First-principles data

compound & symmetry & case & observed & method & work function [eV] \\
\hline
orthorhombic CdAg3(1 0 0) surface & Pnnm, no. 58 & 7.5 Å thick & - & PBEsol & 4.55 \\
orthorhombic Si3CGe2(1 0 0) surface & Imm2, no. 44 & 5.4 Å thick & - & PBEsol & 4.98 \\
FeOCl & Pmmn & sheet, 2 layers & - & LDA & 6.57 \\
FeB-type YNi & Pnma & (001) surface, 5.4 Å film & - & r2SCAN & 2.97 \\
hexagonal VNb3N4(11-20) surface & P-6m2, no. 187 & 4.4 Å thick & - & PBE & 3.79 \\
tr6-calcium disilicide(11-20) surface & - & 7.7 Å thick & - & PW91 & 3.54 \\
tetragonal VTa2C3(1 1 0) surface & I4/mmm, no. 139 & 8.8 Å thick & - & LDA & 4.00 \\
rock-salt aluminium arsenide(1 1 0) surface & Fm-3m, no. 225 & 13.0 Å thick & - & rSCAN & 4.84 \\
hexagonal titanium diboride(11-20) surface & - & 6.0 Å thick & TiB2 (P6/mmm): work function 4.19 eV & LDA & 4.73 \\
orthorhombic Ti2LiO4(0 1 0) surface & Imm2, no. 44 & 6.0 Å thick & - & r2SCAN+D3(BJ) & 2.49 \\
tetragonal Re2Ta(1 1 0) surface & I4/mmm, no. 139 & 11.1 Å thick & - & PBE & 4.71 \\
monoclinic In2Ni3Sb2(0 0 1) surface & C2/m, no. 12 & 9.9 Å thick & - & LDA & 4.09 \\
hexagonal CuIr(11-20) surface & P-6m2, no. 187 & 8.0 Å thick & - & PBEsol & 4.70 \\
tetragonal RhLaGe3(1 0 0) surface & I4mm, no. 107 & 6.6 Å thick & - & r2SCAN+rVV10 & 4.03 \\
orthorhombic Cu2Ni(0 1 0) surface & Immm, no. 71 & 7.0 Å thick & - & PBEsol & 4.87 \\
WTi3C4 & R-3m & (11-20) surface, 7.7 Å film & - & r2SCAN+SOC & 4.04 \\